First-principles data

Calculations on Ca2TiRh3 in R-3m with PET-OMat-S (machine-learned potential) (remark: without LO-TO splitting) yield a highest zone-center phonon of 236 cm⁻¹.
With MACE-MPA-0 (machine-learned potential), we obtain for Ag₂P₂Se₇ in C2/m (remark: without LO-TO splitting) a highest zone-center phonon of 290 cm⁻¹.